Simulation summary

Q: What does DFT (LDA) give for KMg2Zn2AsO3 in Amm2 (remark: doubtful: it includes the strain energy of another functional's geometry)?
A: The energy of mixing from KZn4AsO3 and KMg4AsO3 in the P-6m2 structure is -39.66 meV/atom.